amorphous Sn₀.₄₆In₀.₂₄Ge₀.₂₂Al₀.₀₈O₁.₈₄ was studied in r2SCAN+rVV10 (remark: a learned potential made the glass), where its density equals 5.933 g/cm³, its Young's modulus equals 111 GPa, its mean coordination of the cations equals 5.39, its mean bond length equals 2.023 Å and its formation energy equals -1.85 eV/atom.

amorphous Si₀.₅₈B₀.₃₂Al₀.₁O₁.₇₉ was studied in r2SCAN with HSE06's shift (remark: a learned potential made the glass), where its theoretical Tauc gap equals 7.63 eV and its refractive index at 633 nm equals 1.472.

Within r2SCAN+rVV10, amorphous Sn₀.₅₆Zn₀.₃₁Mg₀.₁₃O₁.₅₆ (remark: a learned potential made the glass) is found to have a density of 6.084 g/cm³, a Young's modulus of 125 GPa, a mean coordination of the cations of 5.31, a mean bond length of 2.051 Å and a formation energy of -1.83 eV/atom.

Within r2SCAN with HSE06's shift, amorphous B₅₇C₅N₃₈ (2.523 g/cc) (remark: a learned potential made the glass; this method failed a lab check: refractive index) is found to have a refractive index at 633 nm of 2.455.

Within r2SCAN+rVV10, amorphous Si₀.₅₉B₀.₁₆P₀.₁₄Li₀.₁₁O₁.₈₂₅ (remark: a learned potential made the glass) is found to have a density of 2.218 g/cm³, a Young's modulus of 54.7 GPa, a mean coordination of the cations of 3.82, a mean bond length of 1.614 Å and a formation energy of -2.75 eV/atom.

amorphous Hf62Ba15Zr15Si8 oxide was studied in r2SCAN with HSE06's shift (remark: a learned potential made the glass), where its theoretical Tauc gap equals 5.44 eV and its refractive index at 633 nm equals 1.976.

Within r²SCAN, amorphous Al₀.₃₉Nb₀.₂₃Hf₀.₂₁Ti₀.₁₇O₁.₉₂ (remark: a learned potential made the glass) is found to have a static dielectric constant of 18.0.

Within r2SCAN with HSE06's shift, amorphous Ge₉S₂₀Te₇₁ (remark: a learned potential made the glass) is found to have a refractive index at 1550 nm of 4.324.

amorphous In₀.₇₃Ge₀.₂₇O₁.₆₃₅ was studied in r2SCAN+rVV10 (remark: a learned potential made the glass), where its density equals 6.233 g/cm³, its Young's modulus equals 107 GPa, its mean coordination of the cations equals 5.36, its mean bond length equals 2.079 Å and its formation energy equals -1.79 eV/atom.

Within r²SCAN, amorphous Si62K22P11Mg5 oxide (remark: a learned potential made the glass) is found to have a static dielectric constant of 5.01.

amorphous Si59Mg30Y6B5 oxide was studied in r2SCAN+rVV10 (remark: a learned potential made the glass), where its density equals 2.777 g/cm³, its Young's modulus equals 79.3 GPa, its mean coordination of the cations equals 4.34, its mean bond length equals 1.810 Å and its formation energy equals -3.00 eV/atom.

Within r²SCAN, amorphous Al₂₀Ir₂₈Ni₃₆P₁₆ (remark: a learned potential made the glass) is found to have a density of 10.94 g/cm³, a mean coordination of 11.4, a mean bond length of 2.589 Å and a formation energy of -0.431 eV/atom.

amorphous Si₀.₅Al₀.₂₉B₀.₂₁O₁.₇₅ was studied in r2SCAN with HSE06's shift (remark: a learned potential made the glass), where its theoretical Tauc gap equals 6.82 eV and its refractive index at 633 nm equals 1.496.

Within r²SCAN, amorphous Ti₀.₅₂Ba₀.₂₅Zr₀.₁₅Hf₀.₀₈O₁.₇₅ (remark: a learned potential made the glass) is found to have a static dielectric constant of 20.2.

amorphous In₀.₅₅Sn₀.₄₅O₁.₇₂₅ was studied in r2SCAN with HSE06's shift (remark: a learned potential made the glass), where its refractive index at 633 nm equals 2.094.

Within r2SCAN+rVV10, amorphous Zn48Mg30In12Ga10 oxide (remark: a learned potential made the glass) is found to have a density of 4.987 g/cm³, a Young's modulus of 106 GPa, a mean coordination of the cations of 4.41, a mean bond length of 2.004 Å and a formation energy of -1.99 eV/atom.

amorphous Bi₀.₂₁Si₀.₁Te₀.₆₉O₁.₈₉₅ was studied in r2SCAN+rVV10 (remark: a learned potential made the glass), where its density equals 5.928 g/cm³, its Young's modulus equals 41.5 GPa, its mean coordination of the cations equals 4.43, its mean bond length equals 2.053 Å and its formation energy equals -1.34 eV/atom.

Within r2SCAN+rVV10, amorphous Zn57Sn25W18 oxide (remark: a learned potential made the glass) is found to have a density of 6.233 g/cm³, a Young's modulus of 89.1 GPa, a mean coordination of the cations of 4.85, a mean bond length of 1.985 Å and a formation energy of -1.81 eV/atom.

amorphous Si₀.₆₇Al₀.₃₃OxNy (N/(N+O) = 0.56) was studied in r2SCAN with HSE06's shift (remark: a learned potential made the glass), where its theoretical Tauc gap equals 5.05 eV and its refractive index at 633 nm equals 1.845.

amorphous Ge₄₉Se₂₇Te₂₄ was studied in r2SCAN with HSE06's shift (remark: a learned potential made the glass), where its refractive index at 1550 nm equals 4.164.

amorphous Si₀.₆₁B₀.₃₄Al₀.₀₅OxNy (N/(N+O) = 0.18) was studied in r2SCAN with HSE06's shift (remark: a learned potential made the glass), where its theoretical Tauc gap equals 6.45 eV and its refractive index at 633 nm equals 1.538.

Within r2SCAN with HSE06's shift, amorphous Ge₃₉Sb₁₉Se₂₀Te₂₂ (remark: a learned potential made the glass; this method failed a lab check: Tauc gap, between like materials) is found to have a theoretical Tauc gap of 0.450 eV.

amorphous As₃₁Ga₁₇Se₂₃Te₂₉ was studied in r2SCAN with HSE06's shift (remark: a learned potential made the glass), where its refractive index at 1550 nm equals 3.455.

Within r2SCAN with HSE06's shift, amorphous Sb₁₉Se₃₁Si₃₉Te₁₁ (remark: a learned potential made the glass; this method failed a lab check: Tauc gap, between like materials) is found to have a theoretical Tauc gap of 1.15 eV.

Within r²SCAN, amorphous Si₀.₆₁La₀.₂₃Al₀.₁₆O₁.₈₀₅ (remark: a learned potential made the glass) is found to have a formation energy of -3.149 eV/atom.

Within r2SCAN with HSE06's shift, amorphous Hf₀.₅₈Ta₀.₃Si₀.₁₂O₂.₁₅ (remark: a learned potential made the glass) is found to have a theoretical Tauc gap of 4.96 eV and a refractive index at 633 nm of 2.026.

amorphous Al38Ti37Hf19Zr6 oxide was studied in r²SCAN (remark: a learned potential made the glass), where its static dielectric constant equals 17.3.

amorphous Ge₂₁In₁₅Te₆₄ was studied in r2SCAN with HSE06's shift (remark: a learned potential made the glass; this method failed a lab check: Tauc gap, between like materials), where its theoretical Tauc gap equals 0.562 eV.

Within a learned potential, amorphous Si₀.₃₅Al₀.₃Y₀.₁₈Ta₀.₁₇O₁.₈₄₅ is found to have a density of 3.975 g/cm³, a number density of 72.28 atoms/nm³ and a mean coordination of the cations of 4.802.

amorphous As₁₀Ge₉Se₈₁ was studied in r2SCAN+rVV10 (remark: a learned potential made the glass), where its density equals 4.259 g/cm³, its Young's modulus equals 13.4 GPa, its mean coordination equals 2.27, its mean bond length equals 2.384 Å and its formation energy equals -0.0188 eV/atom.

amorphous B₀.₃₁Si₀.₃Zn₀.₂₇Al₀.₁₂O₁.₅₁₅ was studied in r2SCAN+rVV10 (remark: a learned potential made the glass), where its density equals 2.969 g/cm³, its Young's modulus equals 60.8 GPa, its mean coordination of the cations equals 3.83, its mean bond length equals 1.697 Å and its formation energy equals -2.54 eV/atom.

amorphous Ge22Te78 was studied in r2SCAN+rVV10 (remark: a learned potential made the glass), where its density equals 5.432 g/cm³, its Young's modulus equals 19.3 GPa, its mean coordination equals 2.57, its mean bond length equals 2.714 Å and its formation energy equals 0.0769 eV/atom.